[PBE] orthorhombic Hf₂ZrTi₅N₄ in Amm2, No. 38 (remark: doubtful: it includes the strain energy of another functional's geometry): alloy formation enthalpy from the Amm2 parent compounds Zr₃Ti₅N₄ and Hf₃Ti₅N₄ = -0.464 meV per atom